Computed values

Compound, Space group, Functional, Density of states within about 0.4 eV of the Fermi level [states/eV per atom]
Al3Te2Se, #12, HISS, 0.339